* an O vacancy with added H near the interface of Al2O3 on As-terminated In0.5Ga0.5As(001), 1.0 Å into the amorphous Al2O3 from interface 1, the upper As-terminated (001) face of In0.5Ga0.5As against Al2O3: r2SCAN (remark: one site in one model; one charge is only metastable; the glass itself may hold the carrier; the same calculation in HSE06 missed its lab check) trap energy ET − EV for the +1/0 transition, with respect to the In0.5Ga0.5As valence band 0.68 eV, trap energy ET − EV for the +1/-1 transition, with respect to the In0.5Ga0.5As valence band 0.31 eV, trap energy ET − EV for the 0/-1 transition, with respect to the In0.5Ga0.5As valence band -0.05 eV